DFT results

HfNbMo₂N₄ (No. 10); HSE; computed band gap: 0.0 eV